compound  space group  system  method  remark  result
SnSbTe3  P-1  neutral Sb-on-Te antisite (next to 3 Sb and 3 Sn), 30-atom cell  DFT (LDA)  -  electronic density of states near the Fermi level (within about 0.4 eV) 0.462 states/eV per atom
HfZr2PtTe8  P3m1  -  vdW-DF-C09  -  electronic density of states near the Fermi level (within about 0.4 eV) 0.280 states/eV per atom
InSb2Te3Se  Pm  -  r2SCAN+D3(BJ)  doubtful: it includes the strain energy of another functional's geometry  heat of formation -0.21 eV/atom
(0 1 0)-oriented Pd5Au surface  No. 12  16.6 Å thick layer  HSE12s  -  computed band gap 0.00 eV
Zn7S3Te4  No. 44  -  DFT-HSE06  -  computed largest spacing between adjacent energy levels near the Fermi level 1.546 eV; computed energy separation between the highest filled and lowest empty states 1.546 eV
MnPdNi2  No. 123  -  PBEsol+DMFT  -  largest screened d-shell local moment in the paramagnetic phase 3.661 μB; maximum instantaneous local moment of a d shell 3.796 μB
Nb2TaMo3W3  No. 8  -  r2SCAN-L  -  computed band gap 0.00 eV
InGa5As4Sb2  No. 25  Ge on the Ga site (site 3 of 5), 1 out of 10  r2SCAN+SOC  doubtful: it includes the strain energy of another functional's geometry  substitutional energy 1.38 eV
ordered GaAs0.125Sb0.875  No. 38  neutral antisite As on the Sb sublattice (site 1 of 4), 32-atom simulation cell, with respect to the elemental phases  DFT-r2SCAN  -  formation energy E_f -0.24 eV
ordered CdS0.25Se0.25Te0.5  No. 115  neutral antisite Te on the Se sublattice, 32-site supercell  DFT-HSE06  -  computed largest spacing between adjacent energy levels near the Fermi level 1.374 eV; computed energy separation between the highest filled and lowest empty states 1.374 eV
LaNi2Al5  No. 71  Zn on the Ni site, 1 out of 8  DFT (LDA)  -  electronic density of states near the Fermi level (within about 0.4 eV) 0.341 states/eV per atom
YRu2Ga2C  P4/mmm  Cu substituting for Ru, 1 in 8  DFT-r2SCAN  -  electronic density of states near the Fermi level (within about 0.4 eV) 0.432 states/eV per atom
LaCo  R-3m  Ni substituting for Co, 1 in 14  MS-PBEl  doubtful: it includes the strain energy of another functional's geometry  substitutional energy -0.48 eV
Hf4NiSn  P4/mcc  Ge substituting for Sn, 1 in 4  rev-vdW-DF2  doubtful: it includes the strain energy of another functional's geometry  substitutional energy -1.01 eV
NiAgCu4Al2  No. 160  neutral antisite Al on the Cu sublattice (next to 3 Ag, 6 Al, 2 Cu and 3 Ni), 32-atom simulation cell, with respect to the elemental phases  DFT-PBEsol  -  formation energy E_f -0.63 eV
Cu4CdSn3Bi4  No. 215  -  DFT-PBEsol  -  average volume per atom 23.3 Å3/atom
HfSeTe  No. 6  -  HSE12s  -  electronic density of states near the Fermi level (within about 0.4 eV) 0.061 states/eV per atom
Sc2IrAl  P4/mmm  (110) surface, 9.3 Å film  r2SCAN+rVV10  -  computed band gap 0.00 eV
lautite (CuAsS)  -  Pb on the As site, 1 out of 16  PBEsol+D3(BJ)  doubtful: it includes the strain energy of another functional's geometry  substitutional energy 0.21 eV
Sc4BiSb2  No. 122  neutral Bi monovacancy, 28-site supercell  DFT-PBEsol  -  electronic density of states near the Fermi level (within about 0.4 eV) 1.079 states/eV per atom
CaAl2B2O7  No. 155  Ge on the Al site, 1 out of 8  DFT-PBEsol  -  net spin magnetisation per cell 1 μB; maximum local spin moment 0.165 μB
FeAl6  No. 63  Na on the Al site (site 2 of 3), 1 out of 24  DFT-PBEsol  -  electronic density of states near the Fermi level (within about 0.4 eV) 0.312 states/eV per atom
Y2NiCuC  No. 123  -  DFT-r2SCAN  -  lattice parameter along the a axis 4.937 angstrom; c-axis lattice parameter 3.624 angstrom
LaPdIn4Ga2  No. 123  neutral C in an interstitial position, 32-site supercell  DFT-HSE06  -  electronic density of states near the Fermi level (within about 0.4 eV) 0.275 states/eV per atom